Calculated properties

ωB97M-V on a saddle from the learned potential OrbMol-v2 predicts that the gas-phase reaction HfCp2Cl2 + Si(NH2)4 → Hf(NHSi(NH2)3)Cp2Cl + HCl (second reactant: a molecular model of an amino group; surface modeled: silicon nitride) (remark: not checked against measurements; DFT didn't confirm this saddle) has an electronic energy of the singlet transition state relative to the separated reactants of 43.0 kJ mol⁻¹.
PW6B95-D3(BJ) on a saddle from the learned potential OrbMol-v2 gives the gas-phase oxidative addition of CH<sub>3</sub>OH to MoBr<sub>4</sub> to form MoH(CH<sub>3</sub>O)Br<sub>4</sub> (remark: not checked against measurements; DFT didn't confirm this saddle) a transition-state electronic energy relative to the separated reactants, triplet path of 217.7 kJ mol⁻¹.